## bare ZrN(100), ordered monolayer of the thiol C4H10S (R-SH → RS* + ½ H2, R = butyl)
rev-vdW-DF2 results
remark: not checked against measurements; a small difference, which magnifies errors
reaction energy per added molecule (on going from 3.18 to 3.82 per nm², negative if favourable): -2.1 eV
reaction energy per added molecule (on going from 3.82 to 4.77 per nm², negative if favourable): -2.1 eV

## pristine Pd(111), ordered monolayer of the thiol C12H26S (R-SH → RS* + ½ H2, R = dodecyl)
r2SCAN+rVV10 on rev-vdW-DF2 geometries results
remark: not checked against measurements; r2SCAN+rVV10's magnetism here may be an artefact; a small difference, which magnifies errors
reaction energy per added molecule (on going from 3.81 to 4.36 per nm², negative if favourable): -2.0 eV
reaction energy per added molecule (on going from 4.36 to 5.09 per nm², negative if favourable): -1.0 eV

## unfunctionalized NiAl(110), ordered monolayer of the amine C12H27N (R-NH2 → RNH2*, R = dodecyl)
optB88-vdW on rev-vdW-DF2 geometries results
remark: not checked against measurements; a small difference, which magnifies errors
reaction energy per added molecule (on going from 3.46 to 4.33 per nm², negative if favourable): -1.9 eV

## unfunctionalized GaN(10-10), ordered monolayer of the phosphonic acid C6H2F5O3P (R-PO(OH)2 → RPO3H* + H*, R = pentafluorophenyl, H* on a surface anion)
optB88-vdW on rev-vdW-DF2 geometries results
remark: not checked against measurements; a small difference, which magnifies errors; at one density or more, protons moved, so the layer isn't quite the equation's product
reaction energy per added molecule (on going from 2.43 to 3.04 per nm², negative if favourable): -6.5 eV
reaction energy per added molecule (on going from 3.04 to 4.06 per nm², negative if favourable): -2.1 eV

## bare Ta(110), ordered monolayer of the alcohol C10H5F17O (R-OH → RO* + ½ H2, R = 1H,1H,2H,2H-perfluorodecyl)
r2SCAN+rVV10 on rev-vdW-DF2 geometries results
remark: not checked against measurements; a small difference, which magnifies errors
reaction energy per added molecule (on going from 2.61 to 3.26 per nm², negative if favourable): -3.8 eV
reaction energy per added molecule (on going from 3.26 to 3.72 per nm², negative if favourable): -2.6 eV

## pristine Ag(111), ordered monolayer of the carboxylic acid C7HF5O2 (R-COOH → RCOO* + ½ H2, R = pentafluorophenyl)
rev-vdW-DF2 results
remark: not checked against measurements; a small difference, which magnifies errors
reaction energy per added molecule (on going from 2.78 to 3.47 per nm², negative if favourable): -1.1 eV
reaction energy per added molecule (on going from 3.47 to 3.97 per nm², negative if favourable): -1.0 eV

## uncoated rutile-phase TiO2(110), ordered monolayer of the thiol C11H25NS (R-SH → RS* + H*, R = 11-aminoundecyl, H* on a surface anion)
optB88-vdW on rev-vdW-DF2 geometries results
remark: not checked against measurements; sensitive to the slab's thickness; a small difference, which magnifies errors; at one density or more, protons moved, so the layer isn't quite the equation's product
reaction energy per added molecule (on going from 2.61 to 3.49 per nm², negative if favourable): -2.2 eV

## uncoated rutile-phase GeO2(110), ordered monolayer of the carboxylic acid C9H18O2 (R-COOH → RCOO* + H*, R = octyl, H* on a surface anion)
rev-vdW-DF2 results
remark: not checked against measurements; sensitive to the slab's thickness; a small difference, which magnifies errors; at one density or more, protons moved, so the layer isn't quite the equation's product
reaction energy per added molecule (on going from 3.74 to 4.20 per nm², negative if favourable): -0.8 eV

## pristine m-ZrO2(001), ordered monolayer of the carboxylic acid C13H26O2 (R-COOH → RCOO* + H*, R = dodecyl, H* on a surface anion)
optB88-vdW on rev-vdW-DF2 geometries results
remark: not checked against measurements; the surface may rebuild to a lower form; a small difference, which magnifies errors; at one density or more, includes a rearrangement of the surface
reaction energy per added molecule (on going from 2.48 to 3.73 per nm², negative if favourable): -3.7 eV

## unfunctionalized TiN(100), ordered monolayer of the alcohol C10H5F17O (R-OH → RO* + ½ H2, R = 1H,1H,2H,2H-perfluorodecyl)
rev-vdW-DF2 results
remark: not checked against measurements; a small difference, which magnifies errors
reaction energy per added molecule (on going from 2.80 to 3.20 per nm², negative if favourable): -2.5 eV
reaction energy per added molecule (on going from 3.20 to 3.74 per nm², negative if favourable): -1.6 eV

## bare tetragonal SrTiO3(001), TiO2-ended, ordered monolayer of the thiol C8H18S (R-SH → RS* + H*, R = octyl, H* on a surface anion)
rev-vdW-DF2 results
remark: not checked against measurements; a small difference, which magnifies errors; at one density or more, protons moved, so the layer isn't quite the equation's product
reaction energy per added molecule (on going from 3.30 to 4.95 per nm², negative if favourable): -1.7 eV

## pristine m-HfO2(001), ordered monolayer of the thiol C6H5F9S (R-SH → RS* + H*, R = 1H,1H,2H,2H-perfluorohexyl, H* on a surface anion)
optB88-vdW on rev-vdW-DF2 geometries results
remark: not checked against measurements; the surface may rebuild to a lower form; a small difference, which magnifies errors; at one density or more, includes a rearrangement of the surface
reaction energy per added molecule (on going from 1.90 to 2.53 per nm², negative if favourable): -1.9 eV

## bare RuO2(110), ordered monolayer of the thiol C8H18S (R-SH → RS* + H*, R = octyl, H* on a surface anion)
rev-vdW-DF2 results
remark: not checked against measurements; r2SCAN+rVV10's magnetism here may be an artefact; a small difference, which magnifies errors; at one density or more, a packing that reacted further is lower, so the layer may not last; at one density or more, without spin, though the layer may be magnetic
reaction energy per added molecule (on going from 3.40 to 5.10 per nm², negative if favourable): -1.9 eV

## bare θ-TaN(0001), ending in Ta, ordered monolayer of the amine C6H7N (R-NH2 → RNH2*, R = phenyl)
BEEF-vdW on rev-vdW-DF2 geometries results
remark: not checked against measurements; the uncoated surface has a lower, rebuilt form; a small difference, which magnifies errors; at one density or more, a ring has leant over, and binds through its carbons
reaction energy per added molecule (on going from 3.36 to 3.84 per nm², negative if favourable): 1.3 eV
reaction energy per added molecule (on going from 3.84 to 4.48 per nm², negative if favourable): -0.9 eV

## pristine Ru(0001), ordered monolayer of the thiol C6HF5S (R-SH → RS* + ½ H2, R = pentafluorophenyl)
r2SCAN+rVV10 on rev-vdW-DF2 geometries results
remark: not checked against measurements; a small difference, which magnifies errors; at one density or more, a ring has leant over, and binds through its carbons
reaction energy per added molecule (on going from 2.65 to 3.17 per nm², negative if favourable): -2.1 eV
reaction energy per added molecule (on going from 3.17 to 3.97 per nm², negative if favourable): -1.6 eV

## bare RuAl(110), ordered monolayer of the amine C4H11N (R-NH2 → RNH2*, R = butyl)
r2SCAN+rVV10 on rev-vdW-DF2 geometries results
remark: not checked against measurements; r2SCAN+rVV10's magnetism here may be an artefact; a small difference, which magnifies errors
reaction energy per added molecule (on going from 3.19 to 3.99 per nm², negative if favourable): -1.1 eV
reaction energy per added molecule (on going from 3.99 to 5.32 per nm², negative if favourable): -0.8 eV

## pristine α-Al2O3(1-102), ordered monolayer of the alcohol C4H10O (R-OH → RO* + H*, R = butyl, H* on a surface anion)
r2SCAN+rVV10 on rev-vdW-DF2 geometries results
remark: not checked against measurements; a small difference, which magnifies errors; at one density or more, protons moved, so the layer isn't quite the equation's product
reaction energy per added molecule (on going from 2.74 to 4.11 per nm², negative if favourable): -2.1 eV

## uncoated rutile-phase SnO2(110), ordered monolayer of the carboxylic acid C7H6O2 (R-COOH → RCOO* + H*, R = phenyl, H* on a surface anion)
rev-vdW-DF2 results
remark: not checked against measurements; sensitive to the slab's thickness; a small difference, which magnifies errors
reaction energy per added molecule (on going from 2.33 to 3.11 per nm², negative if favourable): -2.2 eV
reaction energy per added molecule (on going from 3.11 to 4.66 per nm², negative if favourable): -1.7 eV

## bare AlN(10-10), ordered monolayer of the phosphonic acid C11H25O3P (R-PO(OH)2 → RPO3H* + H*, R = undecyl, H* on a surface anion)
BEEF-vdW on rev-vdW-DF2 geometries results
remark: not checked against measurements; a small difference, which magnifies errors; at one density or more, protons moved, so the layer isn't quite the equation's product
reaction energy per added molecule (on going from 2.59 to 3.24 per nm², negative if favourable): -7.2 eV

## 4H-SiC(0001) surface with 1 ML OH (one per outermost Si atom), ordered monolayer of the silanetriol C12H12O3Si (O-H* + R-Si(OH)3 → O-Si(OH)2R* + H2O, R = biphenyl-4-yl)
r2SCAN+rVV10 on rev-vdW-DF2 geometries results
remark: not checked against measurements; on the hexagonally stacked one of this polytype's two terraces; the silanes aren't cross-linked; a small difference, which magnifies errors; at one density or more, a packing that reacted further is lower, so the layer may not last
reaction energy per added molecule (on going from 4.07 to 4.88 per nm², negative if favourable): 4.6 eV

## bare Nb(110), ordered monolayer of the amine C12H27N (R-NH2 → RNH2*, R = dodecyl)
rev-vdW-DF2 results
remark: not checked against measurements; a small difference, which magnifies errors
reaction energy per added molecule (on going from 3.72 to 4.34 per nm², negative if favourable): -1.5 eV
reaction energy per added molecule (on going from 4.34 to 5.21 per nm², negative if favourable): -1.6 eV

## (110) face of Si with one Si–H bond per top-layer atom, ordered monolayer of the alkyne C6H10 (Si-H* + R-C≡CH → Si-CH=CHR*, R = butyl)
optB88-vdW on rev-vdW-DF2 geometries results
remark: not checked against measurements; a small difference, which magnifies errors
reaction energy per added molecule (on going from 3.19 to 4.79 per nm², negative if favourable): -2.3 eV

## bare Ir(111), ordered monolayer of the carboxylic acid C13H10O2 (R-COOH → RCOO* + ½ H2, R = biphenyl-4-yl)
BEEF-vdW on rev-vdW-DF2 geometries results
remark: not checked against measurements; a thicker slab probably binds a little more strongly; a small difference, which magnifies errors
reaction energy per added molecule (on going from 3.93 to 4.49 per nm², negative if favourable): 0.3 eV
reaction energy per added molecule (on going from 4.49 to 5.24 per nm², negative if favourable): 1.5 eV

## bare W(110), ordered monolayer of the carboxylic acid C8H8O2 (R-COOH → RCOO* + ½ H2, R = benzyl)
optB88-vdW on rev-vdW-DF2 geometries results
remark: not checked against measurements; a small difference, which magnifies errors; at one density or more, a carboxylate has bent over, and binds through its carbon too
reaction energy per added molecule (on going from 4.04 to 4.72 per nm², negative if favourable): -2.9 eV